Crystal	Space group	Case	Functional	Result
Pt₃TeS₂Se₃	Cm	nanosheet, 2 ML	r²SCAN+D3(BJ)	nearest-neighbor distance averaged over all atoms 2.468 angstrom; thickness d from the bottommost to the topmost atom 8.285 angstrom; mean interlayer spacing ⟨d⟩ 5.454 angstrom
LaPdIn2	-	(001) film, about 11 Å thick, with Sn for the outermost In	PBEsol	nearest-neighbor distance averaged over all atoms 2.820 angstrom; thickness d from the bottommost to the topmost atom 10.21 angstrom; nearest-neighbour distance from a substitution site to the rest of the slab 2.824 angstrom
Pd₄Al(001) surface	P2₁3	13.2 Å thick film	r2SCAN	nearest-neighbor distance averaged over all atoms 2.571 angstrom; slab thickness between the outermost nuclei 12.44 angstrom; minimum nearest-neighbour distance 2.418 angstrom
Ba₂Cd(110) surface	I4/mmm	11.9 Å thick film	r2SCAN	nearest-neighbor distance averaged over all atoms 3.512 angstrom; slab thickness between the outermost nuclei 9.060 angstrom; minimum nearest-neighbour distance 3.509 angstrom
beta-MoNi₄(100) surface	-	11.3 Å thick film	r2SCAN	nearest-neighbor distance averaged over all atoms 2.446 angstrom; slab thickness between the outermost nuclei 10.44 angstrom; minimum nearest-neighbour distance 2.386 angstrom
InGa₂V₃C₃Ge₃	-	nanosheet	r2SCAN	nearest-neighbor distance averaged over all atoms 2.259 angstrom; thickness d from the bottommost to the topmost atom 5.001 angstrom; cell parameter a 5.032 angstrom; In–neighbour distance averaged over the 9 closest atoms 2.937 angstrom; Ga–neighbour distance averaged over the 9 closest atoms 2.852 angstrom
Pb₄SSe₂Te(11-20) surface	R3m	4.3 Å thick film	HSE06	nearest-neighbor distance averaged over all atoms 2.805 angstrom; slab thickness between the outermost nuclei 2.312 angstrom; minimum nearest-neighbour distance 2.701 angstrom
TiTa₂W₈(100) surface	C2/m	15.6 Å thick film	r2SCAN	nearest-neighbor distance averaged over all atoms 2.708 angstrom; slab thickness between the outermost nuclei 14.64 angstrom; minimum nearest-neighbour distance 2.665 angstrom
PbFCl-type YOCl(100) surface	-	5.8 Å thick film	r2SCAN	nearest-neighbor distance averaged over all atoms 2.400 angstrom; slab thickness between the outermost nuclei 4.447 angstrom; minimum nearest-neighbour distance 2.170 angstrom
UCoAl(10-10) surface	P-62m	5.6 Å thick film	PBEsol	nearest-neighbor distance averaged over all atoms 2.487 angstrom; slab thickness between the outermost nuclei 4.420 angstrom; minimum nearest-neighbour distance 2.401 angstrom
K₂CdGeSe₄(001) surface	I-42m	16.9 Å thick film	HSE06	nearest-neighbor distance averaged over all atoms 2.632 angstrom; slab thickness between the outermost nuclei 16.62 angstrom; minimum nearest-neighbour distance 2.331 angstrom
HfPt₂S₆	R-3	nanosheet, 1-layer	HSE06+D3	nearest-neighbor distance averaged over all atoms 2.404 angstrom; thickness d from the bottommost to the topmost atom 2.759 angstrom; cell parameter a 6.020 angstrom
Sr3SeTe2	Immm	(100) surface, 9.1 Å film	HSE06	nearest-neighbor distance averaged over all atoms 3.111 angstrom; slab thickness between the outermost nuclei 7.217 angstrom; minimum nearest-neighbour distance 2.995 angstrom
Bi₂SbTe(10-10) surface	R-3m	8.0 Å thick film	PBEsol	nearest-neighbor distance averaged over all atoms 3.013 angstrom; slab thickness between the outermost nuclei 7.190 angstrom; minimum nearest-neighbour distance 2.979 angstrom
Ti2NbRh3	P4/mmm	(110) surface, 4.1 Å film	r2SCAN	nearest-neighbor distance averaged over all atoms 2.547 angstrom; slab thickness between the outermost nuclei 2.236 angstrom; minimum nearest-neighbour distance 2.489 angstrom
MgBi2	C2/m	(100) surface, 10.2 Å film	PBEsol	nearest-neighbor distance averaged over all atoms 3.073 angstrom; slab thickness between the outermost nuclei 9.877 angstrom; minimum nearest-neighbour distance 2.998 angstrom
Y₂SbTe(11-20) surface	R-3m	4.3 Å thick film	r2SCAN	nearest-neighbor distance averaged over all atoms 2.953 angstrom; slab thickness between the outermost nuclei 2.796 angstrom; minimum nearest-neighbour distance 2.946 angstrom
Co₅NiAl₆(100) surface	P2/m	12.0 Å thick film	r2SCAN	nearest-neighbor distance averaged over all atoms 2.415 angstrom; slab thickness between the outermost nuclei 10.37 angstrom; minimum nearest-neighbour distance 2.358 angstrom
Ca₂LaAg₂Ge₂(11-20) surface	R-3m	6.8 Å thick film	r2SCAN	nearest-neighbor distance averaged over all atoms 2.827 angstrom; slab thickness between the outermost nuclei 5.581 angstrom; minimum nearest-neighbour distance 2.600 angstrom
Fe₅Si(010) surface	Cmmm	11.8 Å thick film	PBEsol	nearest-neighbor distance averaged over all atoms 2.381 angstrom; slab thickness between the outermost nuclei 9.806 angstrom; minimum nearest-neighbour distance 2.370 angstrom
CoCu5Al4	C2/m	(010) surface, 4.0 Å film	r2SCAN	nearest-neighbor distance averaged over all atoms 2.476 angstrom; slab thickness between the outermost nuclei 2.276 angstrom; minimum nearest-neighbour distance 2.430 angstrom
CaMgCu(100) surface	P4/nmm	16.9 Å thick film	r2SCAN	nearest-neighbor distance averaged over all atoms 2.819 angstrom; slab thickness between the outermost nuclei 14.99 angstrom; minimum nearest-neighbour distance 2.616 angstrom
TiPtSi₂(010) surface	Pmn2₁	11.1 Å thick film	r2SCAN	nearest-neighbor distance averaged over all atoms 2.489 angstrom; slab thickness between the outermost nuclei 10.08 angstrom; minimum nearest-neighbour distance 2.362 angstrom
TaPdZn2	P4/mmm	(110) surface, 10.1 Å film	r2SCAN	nearest-neighbor distance averaged over all atoms 2.633 angstrom; slab thickness between the outermost nuclei 8.326 angstrom; minimum nearest-neighbour distance 2.589 angstrom